The reaction HfCl4 → HfCl3* + Cl* at a full inhibitor layer of octylphosphonic acid (bound by OctPO3H2 → PC8H18O3* + ½ H2; 5.4 per nm²), less one molecule per cell, on clean W(110) (in-plane cell area 1.48 nm², pressure of the gas 10 Pa) was studied in transition-state theory on rev-vdW-DF2//r2SCAN+rVV10 (remark: not checked against measurements; a structure isn't fully relaxed; an upper limit; from a constrained structure, not a true saddle; the final products' energy is unknown; the reference layer relaxed to a lower form; the top may be a constrained point on the way into the layer; the true top may be higher; with estimated vibrations), where its log10 of the net rate per site in s⁻¹ at 150 °C, for this reaction in the absence of competing ones equals -23.2, its log10 of the net rate per site in s⁻¹ at 250 °C, for this reaction in the absence of competing ones equals -19.0 and its log10 of the net rate per site in s⁻¹ at 350 °C, for this reaction in the absence of competing ones equals -16.0. The reaction Ru(acac)2* + H2 → RuH(acac)* + Hacac on amorphous Ta2O5 with 4.7 OH per nm², carrying the product of O-H* + Ru(acac)3 → O-Ru(acac)2* + Hacac (surface cell area 1.27 nm²) was studied in rev-vdW-DF2//r2SCAN+rVV10 (remark: not checked against measurements; a higher saddle may lie on the way; a structure isn't fully relaxed; an unconfirmed saddle; one patch of a glass that a learned potential made; the slab has a lower form), where its transition-state energy relative to the separated reactants equals 0.78 eV. The reaction MoO2Cl2 → MoO2Cl* + Cl* at a full inhibitor layer of acetic acid (bound by AcOH → C2H3O2* + ½ H2; 7.2 per nm²) on clean Pt(111) (surface cell area 1.67 nm²) was studied in optB88-vdW//r2SCAN+rVV10 (remark: not checked against measurements; includes a rearrangement of the surface; the inhibitors move aside, over an unknown barrier), where its energy of the adsorbed products relative to the separated reactants equals -0.66 eV. Within transition-state theory on optB88-vdW//r2SCAN+rVV10, the reaction O-H* + HfCp(OMe)3 → O-Hf(OMe)3* + CpH (HfCp(OMe)3 = (cyclopentadienyl)trimethoxohafnium) at a full inhibitor layer of (dimethylamino)trimethylsilane (bound by SiMe3(NMe2) + H* → SiC3H9* + C2H7N; 2.5 per nm²), less one molecule per cell, on a-HfO₂ slab with 6.7 surface OH per nm² (in-plane cell area 1.19 nm², pressure of the gas 10 Pa) (remark: not checked against measurements; one patch of a glass that a learned potential made; with estimated vibrations) is found to have a log10 of the net rate per site in s⁻¹ at 150 °C, for this reaction in the absence of competing ones of 1.9, a log10 of the net rate per site in s⁻¹ at 250 °C, for this reaction in the absence of competing ones of 0.4 and a log10 of the net rate per site in s⁻¹ at 350 °C, for this reaction in the absence of competing ones of -0.8.